Simulation summary

| Compound | Space group | Method | Result |
|---|---|---|---|
| hexagonal LaAuGa | P-6m2 | r²SCAN | unscreened free-electron (Drude) plasma energy 2.91 eV; unscreened plasma energy (minimum over polarisation directions) 2.84 eV; energy of the lowest plasmon mode 12.35 eV; quasi-static Q_LSPR (−ε1/ε2) at 633 nm 0.04; solar absorptivity of the opaque material 45 %; luminous transmittance T_lum for a 10 nm thin film 28 % |
| tetragonal La2Pd3ZnAs4 | P-4m2 | r²SCAN | unscreened free-electron (Drude) plasma energy 3.19 eV; unscreened plasma energy (minimum over polarisation directions) 2.12 eV; energy of the lowest plasmon mode 14.55 eV; solar absorptivity of the opaque material 47 %; luminous transmittance T_lum for a 10 nm thin film 27 %; hyperbolic spectral bandwidth Δ(ħω) 0.00 eV |
| tetragonal CaSnSb2 | I4/mcm | r2SCAN+rVV10 | unscreened free-electron (Drude) plasma energy 2.13 eV; unscreened plasma energy (minimum over polarisation directions) 2.04 eV; energy of the lowest plasmon mode 14.03 eV; solar absorptivity of the opaque material 50 %; luminous transmittance T_lum for a 10 nm thin film 18 %; hyperbolic spectral bandwidth Δ(ħω) 0.00 eV |
| tetragonal Ti3Co2Ni | P4/mmm | r²SCAN | unscreened free-electron (Drude) plasma energy 3.90 eV; unscreened plasma energy (minimum over polarisation directions) 1.95 eV; energy of the lowest plasmon mode 15.91 eV; solar absorptivity of the opaque material 47 %; luminous transmittance T_lum for a 10 nm thin film 26 %; hyperbolic spectral bandwidth Δ(ħω) 0.00 eV |